Within hybrid DFT (HSE06), Fe2SrTlBr8 in P1, no. 1 is found to have a theoretical energy band gap of 1.54 eV. Within hybrid DFT (HSE06), Ni_Ge in ordered GeTe0.75Se0.25 in R3m, no. 160 (crystallographic site 9b, atomic coordinates (0.16, 0.84, 0.33)) is found to have a transition level ε(-/0) measured from the VBM of 0.43 eV, a transition level ε(-/0) measured down from the CBM of 0.05 eV, a transition level ε(2-/-) measured from the VBM of 0.48 eV and a transition level ε(2-/-) measured down from the CBM of 0.00 eV. Within HSE06 with spin–orbit coupling, holes in Zr3Al4C6 in R-3m is found to have a 300 K Seebeck coefficient when doped to 1e+18 carriers per cubic centimeter of -2 μV K⁻¹ and a 300 K Seebeck coefficient when doped to 1e+19 carriers per cubic centimeter of -2 μV K⁻¹. Within r²SCAN with HSE06 band edges, O_i in Bi2CaO4 in C2/m, no. 12 is found to have a ZPL energy for electron capture by the 0 charge state of 1.48 eV, a Franck–Condon relaxation energy on electron trapping by the 0 charge state of 0.65 eV, a mean phonon energy of the q → q − 1 electron-capture transition with q = 0 of 56 meV, a lower-bound Huang-Rhys factor for capture of an electron by the defect with charge 0 of 11.6, a classical barrier for nonradiative electron capture in the 0 charge state of 0.26 eV and a free-to-bound emission peak (radiative electron capture, initial q = 0) of 0.83 eV. Within r²SCAN+rVV10 with HSE06 band edges, SiS2(010) contacted by Mo2C(010) (remark: this method failed a lab check: a barrier's change between two metals on one substrate) is found to have a φBn of 1.52 eV and a φBp of 2.35 eV. Ni6CoMo in Amm2, no. 38 was studied in r²SCAN with spin–orbit coupling, where its magnetic anisotropy energy density equals 0.11 MJ/m³, its MAE equals 0.030 meV per magnetic atom, its magnetocrystalline anisotropy field μ₀H_A equals 0.77 T and its magnetic hardness parameter equals 1.04. Within r²SCAN with spin–orbit coupling, Ni5Co5La2 in Pmmm, no. 47 is found to have a magnetic anisotropy energy density of 0.43 MJ/m³, a MAE of 0.046 meV per magnetic atom, a magnetocrystalline anisotropy field μ₀H_A of 1.6 T, a magnetic hardness parameter of 1.10 and a theoretical limit of the magnetic energy product (BH)_max of 88 kJ/m³. The 197Au Mössbauer parameters of AuAg2F3 in C2/m, no. 12 was studied in DFT (r2SCAN), where its nuclear quadrupole splitting of Au equals -2.99 mm/s, its EFG tensor eigenvalue Vzz for Au equals -28.0 ×10²¹ V/m² and its EFG asymmetry (Au) equals 0.16. Ga3Ho5 in P63/mcm, no. 193 was studied in DFT (r2SCAN), where its EFG tensor eigenvalue Vzz for Ga equals 6.77 ×10²¹ V/m², its EFG asymmetry (Ga) equals 0.18, its Ga quadrupolar coupling constant CQ (absolute value) equals 28.0 MHz and its Ga NQR frequency ν_NQR (highest line) equals 14.1 MHz. Within DFT (r2SCAN), MnAc2LiO6 in Fm-3m, no. 225 is found to have a Curie point of 167 K, a mean-field transition temperature TMF of 188 K, a θCW of 188 K and a total magnon bandwidth W_mag of 62 meV. La_Hg in AlHg2CuTe4 in Pmn21, no. 31 was studied in DD-RSH-CAM, where its transition level ε(-/+) measured from the VBM equals 1.02 eV and its transition level ε(-/+) measured down from the CBM equals 0.30 eV. Electrons in Ge7Si9 in Pm was studied in HSE06 with spin–orbit coupling, where its peak relaxation-time-normalized power factor at 600 K with S at least 100 μV K⁻¹ in absolute value equals 39 ×10¹⁰ W/(m K² s). Within r²SCAN+rVV10, Rb2AuVSe4 in Fddd is found to have an Au quadrupolar coupling constant CQ (absolute value) of 155 MHz and an Au NQR frequency ν_NQR (highest line) of 77.9 MHz. Within r²SCAN with spin–orbit coupling, CsFeSe2O8 in P-3m1, no. 164 is found to have a magnetic anisotropy energy density of 0.029 MJ/m³ and a MAE of 0.039 meV per magnetic atom. PtWZr2 in P4/mmm, no. 123 was studied in DFT (r2SCAN), where its EFG tensor eigenvalue Vzz for Pt equals -26.2 ×10²¹ V/m² and its EFG asymmetry (Pt) equals 0.00. IrSc3Y3Si2 in P-62m, no. 189 was studied in DFT (r2SCAN), where its mean-field transition temperature TMF equals 77 K. The 193Ir Mössbauer parameters of IrBaLiF6 in P312, no. 149 was studied in DFT (r2SCAN), where its nuclear quadrupole splitting of Ir equals -0.05 mm/s, its EFG tensor eigenvalue Vzz for Ir equals -0.32 ×10²¹ V/m² and its EFG asymmetry (Ir) equals 0.00. Within r²SCAN with spin–orbit coupling, CrRu in Cmmm is found to have a magnetic anisotropy energy density of 0.0060 MJ/m³ and a MAE of 0.0010 meV per magnetic atom. O on N's site in zinc-blende GaN in F-43m (in the growth that favours it most) was studied in r²SCAN with HSE06 band edges (remark: further charges may be stable), where its defect formation energy with EF halfway between the VBM and CBM equals -0.30 eV. IrCrGdO6 in P-31c, no. 163 was studied in DFT (r2SCAN), where its average spin moment per Gd atom including induced moments equals 6.96 Bohr magnetons, its average spin moment per Cr atom including induced moments equals 2.36 Bohr magnetons and its average spin moment per Ir atom including induced moments equals 2.31 Bohr magnetons. CeYO2I2 in P4mm was studied in r²SCAN+rVV10, where its exfoliation energy normalised by in-plane area equals 16.1 meV/Å², its exfoliation energy equals 43 meV per atom, its vacuum level difference between the two sides of the monolayer equals 0.23 eV, its layer thickness z_max − z_min from atomic coordinates equals 6.05 Å and its lattice strain on going from bulk to free-standing monolayer equals 0.0 %. Ti2O(PO4)2 in P-1 (at 600 K) was studied in DFT (r2SCAN), where its upper cut-off frequency enclosing 50% of the integrated spectral thermal conductivity κ(ω) equals 65 cm⁻¹ and its upper cut-off frequency enclosing 90% of the integrated spectral thermal conductivity κ(ω) equals 360 cm⁻¹. RhPtCuS4 in Imma, no. 74 was studied in HSE06 with spin–orbit coupling, where its intrinsic Seebeck coefficient at 900 K equals -552 μV K⁻¹. the CuGaS2(110)/Si(110) interface was studied in hybrid DFT (HSE06) (remark: not checked against measurements), where its barrier height for electrons going from Si to CuGaS2 equals 0.38 eV. Within DFT (r2SCAN), NpTh2K3N6 in C2/m, no. 12 is found to have an E_hull of 38 meV per atom. Within DFT (r2SCAN), SrCa4Zn2 in P21/m is found to have an EFG tensor eigenvalue Vzz for Sr of -2.29 ×10²¹ V/m², an EFG asymmetry (Sr) of 0.85, a Sr quadrupolar coupling constant CQ (absolute value) of 16.9 MHz and a Sr NQR frequency ν_NQR (highest line) of 2.64 MHz. Nd_Na in Al6NaRb2F21 in C2, no. 5 was studied in r²SCAN with HSE06 band edges (remark: further charges may be stable; By its imaginary polar vibration the perfect crystal would distort at 0 K, and these numbers are for the undistorted form; 4f levels left out), where its transition level ε(0/+) measured from the VBM equals 9.19 eV and its transition level ε(0/+) measured down from the CBM equals 0.37 eV. Within r²SCAN with spin–orbit coupling, Rh9RuCr2 in P4/mmm, no. 123 is found to have a magnetic anisotropy energy density of -0.095 MJ/m³ and a MAE of -0.048 meV per magnetic atom. Within DFT (r2SCAN), AuPt2Mg3La3 in P-62m, no. 189 is found to have an EFG tensor eigenvalue Vzz for Pt of 28.1 ×10²¹ V/m², an EFG asymmetry (Pt) of 0.00, an EFG tensor eigenvalue Vzz for Au of 5.90 ×10²¹ V/m² and an EFG asymmetry (Au) of 0.00. Within r²SCAN with spin–orbit coupling, ordered MnGa0.5Al0.5 in Pmmm, no. 47 is found to have an orbital contribution to the Mn magnetic moment with spins oriented along the a axis of 0.011 Bohr magnetons and a Mn orbital moment for magnetization along the c axis of 0.011 Bohr magnetons. Within DFT (r2SCAN), AuCuF6 in P21/c, no. 14 is found to have a root-mean-square displacement of fluorine atoms along a at 298 K of 0.118 Å, a u_rms(F) along b at 298 K of 0.123 Å and a F c-axis RMS displacement at 298 K of 0.120 Å. KV2O13I3 in Ima2, no. 46 (using the r²SCAN-relaxed structure) was studied in evGW0, where its theoretical energy band gap equals 3.53 eV.